Simulation summary

Task: estimate the r2SCAN meta-GGA result for Y6Ni2Bi (Immm).
Answer: ω_p 1.43 eV, root-mean-square Fermi velocity 1.53 ×10⁵ m/s, electrical resistivity times electron MFP 40.1 ×10⁻¹⁶ Ω m², smallest principal plasma frequency 1.40 eV, highest plasma frequency ω_p in any direction 1.48 eV and resistivity–mean free path product along the best axis 38.6 ×10⁻¹⁶ Ω m²

Q: What does r2SCAN meta-GGA give for Pd8Ga2Ge (Immm)?
A: The ω_p is 4.69 eV, the root-mean-square Fermi velocity is 5.98 ×10⁵ m/s, the electrical resistivity times electron MFP is 14.1 ×10⁻¹⁶ Ω m², the smallest principal plasma frequency is 4.31 eV, the highest plasma frequency ω_p in any direction is 4.89 eV and the resistivity–mean free path product along the best axis is 12.5 ×10⁻¹⁶ Ω m².

Task: estimate the r2SCAN meta-GGA result for ordered Sr1.5Ca1.5Zn2 (Amm2).
Answer: ω_p 3.21 eV, root-mean-square Fermi velocity 3.76 ×10⁵ m/s, electrical resistivity times electron MFP 19.3 ×10⁻¹⁶ Ω m², smallest principal plasma frequency 3.04 eV, highest plasma frequency ω_p in any direction 3.52 eV and resistivity–mean free path product along the best axis 16.8 ×10⁻¹⁶ Ω m²

Q: What does r2SCAN meta-GGA give for Mn3Rh4Al (Pmmm)?
A: The ω_p is 3.69 eV, the root-mean-square Fermi velocity is 3.85 ×10⁵ m/s, the electrical resistivity times electron MFP is 16.1 ×10⁻¹⁶ Ω m², the smallest principal plasma frequency is 1.29 eV, the highest plasma frequency ω_p in any direction is 5.08 eV and the resistivity–mean free path product along the best axis is 8.51 ×10⁻¹⁶ Ω m².

Task: estimate the r2SCAN meta-GGA result for Ca3Mg2Ag7 (R-3m).
Answer: ω_p 5.23 eV, root-mean-square Fermi velocity 7.01 ×10⁵ m/s, electrical resistivity times electron MFP 14.1 ×10⁻¹⁶ Ω m², smallest principal plasma frequency 4.82 eV, highest plasma frequency ω_p in any direction 5.97 eV and resistivity–mean free path product along the best axis 11.1 ×10⁻¹⁶ Ω m²

Task: estimate the r2SCAN meta-GGA result for GeNb4Se8 (P6_3/mmc).
Answer: ω_p 1.32 eV, root-mean-square Fermi velocity 2.08 ×10⁵ m/s, electrical resistivity times electron MFP 63.4 ×10⁻¹⁶ Ω m², smallest principal plasma frequency 0.79 eV, highest plasma frequency ω_p in any direction 1.52 eV and resistivity–mean free path product along the best axis 49.2 ×10⁻¹⁶ Ω m²

Q: What does r2SCAN meta-GGA give for La3Pt3Zn (Cmcm)?
A: The ω_p is 3.00 eV, the root-mean-square Fermi velocity is 3.43 ×10⁵ m/s, the electrical resistivity times electron MFP is 20.8 ×10⁻¹⁶ Ω m², the smallest principal plasma frequency is 2.36 eV, the highest plasma frequency ω_p in any direction is 3.87 eV and the resistivity–mean free path product along the best axis is 13.2 ×10⁻¹⁶ Ω m².

Q: What does r2SCAN meta-GGA give for Hf4C2SbP (P-6m2)?
A: The ω_p is 3.47 eV, the root-mean-square Fermi velocity is 3.93 ×10⁵ m/s, the electrical resistivity times electron MFP is 17.8 ×10⁻¹⁶ Ω m², the smallest principal plasma frequency is 1.19 eV, the highest plasma frequency ω_p in any direction is 4.17 eV and the resistivity–mean free path product along the best axis is 12.6 ×10⁻¹⁶ Ω m².

Task: estimate the r2SCAN meta-GGA result for W3Rh3Pt2 (Pmmm).
Answer: ω_p 3.94 eV, root-mean-square Fermi velocity 3.88 ×10⁵ m/s, electrical resistivity times electron MFP 14.0 ×10⁻¹⁶ Ω m², smallest principal plasma frequency 3.38 eV, highest plasma frequency ω_p in any direction 4.28 eV and resistivity–mean free path product along the best axis 11.9 ×10⁻¹⁶ Ω m²

Task: estimate the r2SCAN meta-GGA result for RhPtIn2 (P4/mmm).
Answer: ω_p 6.39 eV, root-mean-square Fermi velocity 9.06 ×10⁵ m/s, electrical resistivity times electron MFP 12.0 ×10⁻¹⁶ Ω m², smallest principal plasma frequency 5.28 eV, highest plasma frequency ω_p in any direction 8.16 eV and resistivity–mean free path product along the best axis 7.63 ×10⁻¹⁶ Ω m²

Task: estimate the r2SCAN meta-GGA result for HfAl4C4 (P-3m1).
Answer: ω_p 1.79 eV, root-mean-square Fermi velocity 3.35 ×10⁵ m/s, electrical resistivity times electron MFP 65.0 ×10⁻¹⁶ Ω m², smallest principal plasma frequency 0.36 eV, highest plasma frequency ω_p in any direction 2.18 eV and resistivity–mean free path product along the best axis 45.0 ×10⁻¹⁶ Ω m²

Q: What does r2SCAN meta-GGA give for FeSi-type rhodium germanide?
A: The ω_p is 1.69 eV, the root-mean-square Fermi velocity is 3.45 ×10⁵ m/s and the electrical resistivity times electron MFP is 61.4 ×10⁻¹⁶ Ω m².

Q: What does r2SCAN meta-GGA give for TiV4Ga (Cmmm)?
A: The ω_p is 2.09 eV, the root-mean-square Fermi velocity is 1.96 ×10⁵ m/s, the electrical resistivity times electron MFP is 22.8 ×10⁻¹⁶ Ω m², the smallest principal plasma frequency is 1.91 eV, the highest plasma frequency ω_p in any direction is 2.28 eV and the resistivity–mean free path product along the best axis is 18.6 ×10⁻¹⁶ Ω m².

Task: estimate the r2SCAN meta-GGA result for VRu2P (Cmcm).
Answer: ω_p 2.51 eV, root-mean-square Fermi velocity 2.27 ×10⁵ m/s, electrical resistivity times electron MFP 20.7 ×10⁻¹⁶ Ω m², smallest principal plasma frequency 1.63 eV, highest plasma frequency ω_p in any direction 3.41 eV and resistivity–mean free path product along the best axis 12.6 ×10⁻¹⁶ Ω m²

Task: estimate the r2SCAN meta-GGA result for Ca2Pt6AsP (Pmmn).
Answer: ω_p 3.70 eV, root-mean-square Fermi velocity 5.45 ×10⁵ m/s, electrical resistivity times electron MFP 21.7 ×10⁻¹⁶ Ω m², smallest principal plasma frequency 3.08 eV, highest plasma frequency ω_p in any direction 4.01 eV and resistivity–mean free path product along the best axis 19.4 ×10⁻¹⁶ Ω m²

Q: What does r2SCAN meta-GGA give for Ir3Zn2Si (Cmmm)?
A: The ω_p is 5.93 eV, the root-mean-square Fermi velocity is 10.3 ×10⁵ m/s, the electrical resistivity times electron MFP is 14.9 ×10⁻¹⁶ Ω m², the smallest principal plasma frequency is 5.51 eV, the highest plasma frequency ω_p in any direction is 6.20 eV and the resistivity–mean free path product along the best axis is 13.6 ×10⁻¹⁶ Ω m².

Task: estimate the r2SCAN meta-GGA result for Nb12Sn3As (Pmmm).
Answer: ω_p 2.75 eV, root-mean-square Fermi velocity 2.10 ×10⁵ m/s, electrical resistivity times electron MFP 15.6 ×10⁻¹⁶ Ω m², smallest principal plasma frequency 2.70 eV, highest plasma frequency ω_p in any direction 2.82 eV and resistivity–mean free path product along the best axis 15.3 ×10⁻¹⁶ Ω m²

Task: estimate the r2SCAN meta-GGA result for Zr3NiRu2 (P4/mmm).
Answer: ω_p 3.17 eV, root-mean-square Fermi velocity 4.30 ×10⁵ m/s, electrical resistivity times electron MFP 23.9 ×10⁻¹⁶ Ω m², smallest principal plasma frequency 2.75 eV, highest plasma frequency ω_p in any direction 3.36 eV and resistivity–mean free path product along the best axis 21.6 ×10⁻¹⁶ Ω m²

Q: What does r2SCAN meta-GGA give for CaRuIn5 (P4/mmm)?
A: The ω_p is 4.32 eV, the root-mean-square Fermi velocity is 6.18 ×10⁵ m/s, the electrical resistivity times electron MFP is 18.0 ×10⁻¹⁶ Ω m², the smallest principal plasma frequency is 4.30 eV, the highest plasma frequency ω_p in any direction is 4.33 eV and the resistivity–mean free path product along the best axis is 17.3 ×10⁻¹⁶ Ω m².

Q: What does r2SCAN meta-GGA give for BaCu2Si (Cmcm)?
A: The ω_p is 4.04 eV, the root-mean-square Fermi velocity is 5.41 ×10⁵ m/s, the electrical resistivity times electron MFP is 17.2 ×10⁻¹⁶ Ω m², the smallest principal plasma frequency is 2.26 eV, the highest plasma frequency ω_p in any direction is 4.69 eV and the resistivity–mean free path product along the best axis is 12.6 ×10⁻¹⁶ Ω m².

Q: What does r2SCAN meta-GGA give for Ba4Zn5Al (I4mm)?
A: The ω_p is 1.32 eV, the root-mean-square Fermi velocity is 2.33 ×10⁵ m/s, the electrical resistivity times electron MFP is 72.0 ×10⁻¹⁶ Ω m², the smallest principal plasma frequency is 1.25 eV, the highest plasma frequency ω_p in any direction is 1.45 eV and the resistivity–mean free path product along the best axis is 59.5 ×10⁻¹⁶ Ω m².

Task: estimate the r2SCAN meta-GGA result for ScNi4Cu2 (I4/mmm).
Answer: ω_p 3.25 eV, root-mean-square Fermi velocity 2.94 ×10⁵ m/s, electrical resistivity times electron MFP 14.8 ×10⁻¹⁶ Ω m², smallest principal plasma frequency 3.06 eV, highest plasma frequency ω_p in any direction 3.62 eV and resistivity–mean free path product along the best axis 12.0 ×10⁻¹⁶ Ω m²

Task: estimate the r2SCAN meta-GGA result for V6CoNi (Pm-3).
Answer: ω_p 2.54 eV, root-mean-square Fermi velocity 1.74 ×10⁵ m/s and electrical resistivity times electron MFP 15.3 ×10⁻¹⁶ Ω m²

Task: estimate the r2SCAN meta-GGA result for ordered Hf0.5Zr1.5InC (P3m1).
Answer: ω_p 3.80 eV, root-mean-square Fermi velocity 6.27 ×10⁵ m/s, electrical resistivity times electron MFP 22.1 ×10⁻¹⁶ Ω m², smallest principal plasma frequency 1.57 eV, highest plasma frequency ω_p in any direction 4.52 eV and resistivity–mean free path product along the best axis 16.1 ×10⁻¹⁶ Ω m²